Task: estimate the DFT (PBE) result for orthorhombic Nb2O5 (space group Pmmn, no. 59) ((010)-plane biaxial strain: +0.75%).
Answer: hole effective mass (harmonic mean over directions) 2.166 m0

Q: What does DFT-LDA give for trigonal As2Ge2Te5 (space group P-3m1, no. 164) ((0001) plane strained biaxially by -3%, remaining dimensions unchanged)?
A: The E(ε) − E(0) is 20.65 meV atom⁻¹ and the mean biaxial stress (tension positive) is -3.958 GPa.